Relaxed structures from a DFT study of these cases, among others:
- the reaction ZnCl* + F* + HCl(g) → ZnCl2* + HF(g) at a top Zn atom (originally bonded to 5 F) on ZnF2(101)
- the reaction ZnCl2* → Zn vacancy + ZnCl2(g) at a top Zn atom (originally bonded to 5 F) on ZnF2(101)
- the reaction Zn* + 2 F* → Zn vacancy + ZnF2(g) at a top Zn atom (originally bonded to 5 F) on ZnF2(101)
- the reaction Zn* + 2 F* + 2 HCl(g) → Zn vacancy + ZnCl2(g) + 2 HF(g) at a top Zn atom (originally bonded to 5 F) on ZnF2(101)
- the etch reaction ZnF2(s) + 2 HCl(g) → ZnCl2(g) + 2 HF(g) of bulk ZnF2 (P42/mnm)
- the reaction ZnCl* + F* + SiCl4(g) → ZnCl2* + SiFCl3(g) at a top Zn atom (originally bonded to 5 F) on ZnF2(101)
- the reaction Zn* + 2 F* + 2 SiCl4(g) → Zn vacancy + ZnCl2(g) + 2 SiFCl3(g) at a top Zn atom (originally bonded to 5 F) on ZnF2(101)
- a top Zn atom (originally bonded to 5 F) carrying 1 Cl (the surface has 1 F fewer) on ZnF2(101)

They can include metastable forms and reference structures, such as a clean host or a free molecule. Learned potentials proposed many of the starting structures, and made any amorphous part.

A slab (Cl2F78Zn40), relaxed in r2SCAN+rVV10 with the first 20 atoms held:
120
Lattice="10.9191 0 0 -1.7842 12.0526 0 0 0 30" pbc="T T F"
F 0.823 0.425 6
F 6.703 0.678 6
F 4.835 2.836 6.001
F -0.206 3.088 6.001
F 8.846 5.247 6
F 3.805 5.499 6
F 1.936 7.656 6.001
F 7.816 7.91 6.001
F 5.948 10.068 6
F 0.908 10.32 6
Zn 4.981 1.09 6.784
Zn 1.267 2.139 6.784
Zn 8.992 3.501 6.785
Zn 5.278 4.55 6.784
Zn 2.083 5.91 6.784
Zn 9.289 6.961 6.784
Zn 6.094 8.322 6.785
Zn 2.38 9.37 6.784
Zn -0.814 10.732 6.784
Zn 6.392 11.782 6.784
F 3.062 1.207 7.43
F 8.979 1.479 7.419
F 7.069 3.616 7.426
F 2.068 3.888 7.424
F 0.161 6.024 7.416
F 6.078 6.3 7.416
F 4.172 8.437 7.42
F -0.828 8.714 7.42
F 8.185 10.846 7.419
F 3.175 11.122 7.429
F 5.688 1.317 8.644
F 0.738 1.618 8.644
F 9.706 3.728 8.64
F 4.736 4.025 8.642
F 2.788 6.135 8.643
F 8.752 6.436 8.639
F 6.802 8.546 8.643
F 1.85 8.856 8.644
F -0.089 10.966 8.639
F 5.853 11.257 8.639
Zn 2.405 0.656 9.312
Zn 9.775 1.808 9.298
Zn 6.395 3.066 9.309
Zn 2.862 4.211 9.308
Zn -0.5 5.477 9.295
Zn 6.872 6.62 9.298
Zn 3.513 7.884 9.299
Zn -0.027 9.051 9.301
Zn 7.522 10.297 9.294
Zn 3.972 11.446 9.305
F 0.155 7.193 10.046
F 7.951 2.032 10.055
F 3.039 2.362 10.096
F 1.046 4.442 10.066
F 7.056 4.772 10.071
F 5.051 6.832 10.052
F 9.075 9.269 10.057
F 4.158 9.593 10.073
F 2.173 11.695 10.111
F 8.181 12.008 10.057
F 1.655 0.168 11.171
F 10.552 2.248 11.159
F 5.628 2.562 11.171
F 3.639 4.637 11.175
F 9.665 4.998 11.154
F 7.653 7.072 11.152
F 2.755 7.398 11.157
F 0.762 9.489 11.168
F 6.779 9.824 11.154
F 4.765 11.88 11.155
Zn 10.737 0.381 11.915
Zn 7.212 1.546 11.905
Zn 0.291 3.958 11.921
Zn 7.851 5.228 11.93
Zn 4.303 6.354 11.916
Zn 0.926 7.619 11.898
Zn 8.323 8.783 11.917
Zn 4.959 10.033 11.924
Zn 3.817 2.786 11.96
Zn 1.41 11.196 11.964
F 5.055 8.101 12.539
F 8.855 0.553 12.578
F 1.936 2.985 12.632
F 7.925 3.299 12.566
F 5.964 5.382 12.585
F 1.009 5.706 12.574
F -0.949 7.79 12.564
F 3.085 10.236 12.628
F 9.069 10.511 12.585
F 3.885 0.884 12.718
F 0.592 0.725 13.761
F 6.546 1.044 13.761
F -0.404 3.424 13.806
F 8.625 5.54 13.812
F 3.655 5.838 13.796
F 1.689 7.969 13.781
F 7.663 8.225 13.79
F 5.745 10.328 13.805
F 4.589 3.129 13.856
F 0.8 10.666 13.863
Zn 8.295 0.057 14.447
Zn 8.583 3.527 14.441
Zn 1.713 6.009 14.434
Zn 9.43 7.316 14.439
Zn 5.747 8.304 14.411
Zn 4.658 1.172 14.544
Zn 1.304 2.541 14.485
Zn 5.412 4.898 14.452
Zn 2.557 9.655 14.465
Zn -1.166 10.805 14.457
F 3.971 8.521 15.129
F 8.757 1.78 15.213
F 6.862 3.906 15.225
F 1.837 4.284 15.201
F -0.025 6.382 15.228
F 5.949 6.579 15.23
F -1.032 9.043 15.199
F 8.005 11.183 15.215
Cl 2.712 1.445 15.841
Cl 3.386 11.359 15.785

A slab (Cl2F78Zn40), relaxed in r2SCAN+rVV10 with the first 20 atoms held:
120
Lattice="10.9191 0 0 -1.7842 12.0526 0 0 0 30" pbc="T T F"
F 0.823 0.425 6
F 6.703 0.678 6
F 4.835 2.836 6.001
F -0.206 3.088 6.001
F 8.846 5.247 6
F 3.805 5.499 6
F 1.936 7.656 6.001
F 7.816 7.91 6.001
F 5.948 10.068 6
F 0.908 10.32 6
Zn 4.981 1.09 6.784
Zn 1.267 2.139 6.784
Zn 8.992 3.501 6.785
Zn 5.278 4.55 6.784
Zn 2.083 5.91 6.784
Zn 9.289 6.961 6.784
Zn 6.094 8.322 6.785
Zn 2.38 9.37 6.784
Zn -0.814 10.732 6.784
Zn 6.392 11.782 6.784
F 3.055 1.222 7.426
F 8.958 1.494 7.428
F 7.066 3.637 7.441
F 2.064 3.901 7.434
F 0.157 6.035 7.419
F 6.065 6.309 7.431
F 4.17 8.448 7.424
F -0.836 8.718 7.417
F 8.177 10.855 7.412
F 3.17 11.135 7.427
F 5.696 1.335 8.641
F 0.719 1.623 8.637
F 9.7 3.735 8.638
F 2.804 6.153 8.642
F 8.736 6.425 8.635
F 6.799 8.551 8.643
F 1.851 8.849 8.64
F -0.089 10.967 8.633
F 5.85 11.267 8.637
F 4.738 4.038 8.652
Zn 2.388 0.671 9.297
Zn 9.749 1.822 9.303
Zn 6.398 3.078 9.324
Zn 2.874 4.247 9.322
Zn -0.507 5.477 9.294
Zn 6.863 6.63 9.311
Zn 3.524 7.896 9.313
Zn -0.029 9.046 9.29
Zn 7.516 10.298 9.29
Zn 3.975 11.465 9.302
F 0.147 7.188 10.045
F 8.16 12.018 10.041
F 7.946 2.077 10.112
F 3.024 2.386 10.089
F 1.056 4.463 10.072
F 7.019 4.786 10.121
F 5.057 6.856 10.103
F 9.077 9.289 10.056
F 4.157 9.616 10.068
F 2.167 11.719 10.082
F 1.639 0.17 11.141
F 10.555 2.259 11.139
F 9.658 4.973 11.149
F 7.686 7.09 11.136
F 0.772 9.475 11.135
F 5.608 2.564 11.185
F 3.66 4.666 11.216
F 2.763 7.402 11.166
F 6.774 9.839 11.152
F 4.758 11.916 11.154
Zn 10.717 0.384 11.881
Zn 3.788 2.78 11.94
Zn 0.299 3.955 11.921
Zn 7.859 5.25 11.938
Zn 0.932 7.607 11.892
Zn 8.325 8.803 11.92
Zn 4.958 10.071 11.92
Zn 1.397 11.181 11.912
Zn 7.169 1.571 11.976
Zn 4.306 6.393 11.991
F 8.841 0.61 12.568
F 1.917 2.948 12.63
F 1.031 5.693 12.582
F -0.928 7.83 12.558
F 5.048 8.168 12.592
F 3.083 10.255 12.595
F 9.045 10.535 12.595
F 3.864 0.864 12.68
F 7.829 3.338 12.676
F 6.024 5.555 12.718
F 0.526 0.754 13.717
F 6.519 0.901 13.825
F -0.386 3.434 13.798
F 8.697 5.618 13.762
F 1.677 7.968 13.769
F 7.683 8.268 13.786
F 5.773 10.402 13.806
F 0.77 10.659 13.789
F 3.669 6.023 13.887
Cl 4.571 3.228 14.216
Zn 8.354 0.111 14.447
Zn 1.74 5.972 14.447
Zn 9.479 7.371 14.441
Zn 5.765 8.479 14.449
Zn 2.515 9.634 14.421
Zn 1.321 2.479 14.505
Zn 8.675 3.614 14.487
Zn -1.148 10.852 14.465
Zn 4.572 0.895 14.558
Zn 5.695 5.188 14.648
F 8.752 1.836 15.216
F 1.791 4.22 15.216
F 0.013 6.399 15.227
F 3.994 8.703 15.197
F -1.001 9.086 15.213
F 8.025 11.211 15.24
F 3.071 11.252 15.317
F 6.026 6.859 15.44
F 7.169 4.254 15.47
Cl 2.535 1.102 15.836

A slab (Cl2F78Zn40), relaxed in r2SCAN+rVV10 with the first 20 atoms held:
120
Lattice="10.9191 0 0 -1.7842 12.0526 0 0 0 30" pbc="T T F"
F 0.823 0.425 6
F 6.703 0.678 6
F 4.835 2.836 6.001
F -0.206 3.088 6.001
F 8.846 5.247 6
F 3.805 5.499 6
F 1.936 7.656 6.001
F 7.816 7.91 6.001
F 5.948 10.068 6
F 0.908 10.32 6
Zn 4.981 1.09 6.784
Zn 1.267 2.139 6.784
Zn 8.992 3.501 6.785
Zn 5.278 4.55 6.784
Zn 2.083 5.91 6.784
Zn 9.289 6.961 6.784
Zn 6.094 8.322 6.785
Zn 2.38 9.37 6.784
Zn -0.814 10.732 6.784
Zn 6.392 11.782 6.784
F 3.062 1.221 7.434
F 8.972 1.481 7.418
F 7.065 3.619 7.435
F 2.067 3.892 7.428
F 0.155 6.028 7.409
F 6.07 6.303 7.419
F 4.174 8.449 7.429
F -0.835 8.719 7.421
F 8.183 10.849 7.421
F 3.172 11.128 7.434
F 5.69 1.315 8.646
F 0.728 1.62 8.642
F 9.695 3.727 8.639
F 4.731 4.023 8.643
F 2.795 6.143 8.642
F 8.738 6.434 8.633
F 6.806 8.543 8.64
F 1.852 8.859 8.642
F -0.074 10.975 8.63
F 5.851 11.253 8.638
Zn 2.405 0.68 9.312
Zn 9.76 1.809 9.292
Zn 6.378 3.065 9.323
Zn 2.865 4.216 9.32
Zn -0.512 5.48 9.284
Zn 6.862 6.616 9.301
Zn 3.516 7.898 9.309
Zn -0.03 9.059 9.293
Zn 7.519 10.289 9.293
Zn 3.982 11.444 9.313
F 1.037 4.445 10.045
F 0.146 7.195 10.029
F 7.939 2.037 10.069
F 3.032 2.373 10.131
F 7.038 4.769 10.083
F 5.051 6.848 10.067
F 9.082 9.286 10.072
F 4.147 9.61 10.109
F 2.185 11.725 10.113
F 8.153 12.009 10.055
F 1.631 0.131 11.134
F 10.538 2.241 11.143
F 9.65 5.004 11.136
F 7.652 7.073 11.149
F 0.786 9.475 11.145
F 6.767 9.812 11.145
F 5.609 2.548 11.198
F 3.626 4.659 11.181
F 2.754 7.409 11.156
F 4.776 11.896 11.178
Zn 10.735 0.373 11.892
Zn 7.211 1.56 11.921
Zn 0.283 3.959 11.885
Zn 7.841 5.231 11.938
Zn 4.3 6.37 11.934
Zn 0.921 7.604 11.878
Zn 8.308 8.779 11.925
Zn 1.42 11.185 11.918
Zn 3.808 2.827 12.027
Zn 4.979 10.059 11.976
F 8.858 0.571 12.605
F 1.89 2.97 12.632
F 7.934 3.301 12.58
F 5.958 5.396 12.597
F 1.008 5.703 12.55
F -0.941 7.81 12.555
F 5.036 8.125 12.571
F 8.995 10.519 12.622
F 3.103 10.287 12.674
F 3.737 0.893 12.771
F 0.559 0.728 13.74
F -0.402 3.508 13.763
F 8.64 5.557 13.792
F 3.618 5.918 13.803
F 1.675 7.943 13.776
F 7.687 8.2 13.805
F 5.884 10.317 13.819
F 0.738 10.677 13.768
F 4.426 3.267 13.874
Cl 6.427 1.078 14.212
Zn 1.708 5.937 14.417
Zn 9.462 7.292 14.429
Zn 5.776 8.307 14.432
Zn 8.539 0.048 14.517
Zn 1.219 2.525 14.479
Zn 8.616 3.54 14.462
Zn 5.396 4.869 14.462
Zn 2.521 9.563 14.46
Zn -1.123 10.76 14.454
Zn 4.189 0.794 14.69
F 9.083 1.826 15.207
F 6.929 3.976 15.246
F 1.835 4.219 15.213
F -0.006 6.335 15.225
F 5.9 6.566 15.227
F 4.053 8.685 15.203
F -0.969 8.997 15.2
F 8.14 11.147 15.364
F 2.696 11.132 15.508
Cl 2.473 1.364 15.999
